DFT results

cubic Li₂CdSb (Fm3̄m) by r²SCAN+rVV10 -> density 5.41 g/cm³, energy above competing phases 107 meV/atom, cohesive energy 2.27 eV/atom, states at Fermi level 0.23 per eV per atom
spinel CdMn₂O₄ by DFT-r2SCAN -> density 5.70 g/cm³, energy above competing phases -17 meV/atom, cohesive energy 4.57 eV/atom
mu-Nb₆Co₇ (R3̄m) by DFT-r2SCAN -> formation energy -0.08 eV/atom
hexagonal BiPO₄ (P3₁21) by r²SCAN+rVV10 -> formation energy -2.12 eV/atom [observed: BiPO4 (monoclinic, P21/c): formation enthalpy = -1173 kJ/mol]
tetragonal CaZrP₂ (I4₁/amd) by DFT-r2SCAN -> mean surface energy of the equilibrium shape 0.66 J/m², share of the equilibrium shape on its main form of face 57 %, flatness of the equilibrium shape 1, elongation of the equilibrium shape 1.31, sphericity of the equilibrium shape 0.84, formation energy of a 5 nm particle -1.282 eV per atom
cubic Ba₃Rh₄Sn₄ (I4̄3m) by DFT-r2SCAN -> mean energy of a set of vacancies 1.46 eV
(113) tetragonal Fe₅Ni₇ surface (P4/mmm), slab: large by RPBE -> adsorption energy of N by RPBE -0.19 eV, adsorption energy of O by RPBE -0.32 eV, adsorption energy of N less that of O by RPBE 0.126 eV
rhombohedral Bi₂SnTe₄ (R3̄m) by vdW-DF-cx -> formation energy -0.24 eV/atom [observed: formation enthalpy = -170.5 kJ/mol (298 K, EMF)]
orthorhombic HfTi₂N (C222₁) by DFT-r2SCAN -> shear modulus 91 GPa, Young's modulus 232 GPa
RuAsTe (P21/c), (001) surface by r²SCAN+rVV10 -> surface energy 1.36 J/m2
monoclinic Sc₆CuAl₃ (C2/m) by DFT-r2SCAN -> mean surface energy of the equilibrium shape 1.35 J/m², share of the equilibrium shape on its main form of face 22 %, flatness of the equilibrium shape 1.042, elongation of the equilibrium shape 1.01, sphericity of the equilibrium shape 0.96, formation energy of a 5 nm particle -0.109 eV per atom
tetragonal CdGeN₂ (I4̄2d) by DFT-r2SCAN -> volume 13.1 Å³/atom
Bi2TeO6 (Cmce), Nb on Te's site by r²SCAN, against HSE06's band edges -> defect's donor level, below the conduction-band bottom 2.19 eV, defect's acceptor level, above the valence-band top 0.65 eV, defect's deepest level, from the nearer band edge 0.65 eV
trigonal SiTe (P3̄m1) by r²SCAN+rVV10 -> density 4.73 g/cm³, energy above competing phases 453 meV/atom, cohesive energy 3.29 eV/atom, states at Fermi level 0.56 per eV per atom
(112̄8) hexagonal GdZnGe surface (P6₃/mmc) by DFT-r2SCAN -> surface energy 1.28 J/m2
orthorhombic Sc₅AsSe₄ (Immm) by r²SCAN+rVV10 -> calculated band gap 0.00 eV